{"formula": "BaSrMo2O8", "sg": "Pm", "xc": "r²SCAN+rVV10", "remark": "doubtful: it includes the strain energy of another functional's geometry", "energy of mixing from BaMoO4 and SrMoO4 in the P21/m structure [meV/atom]": 11.54}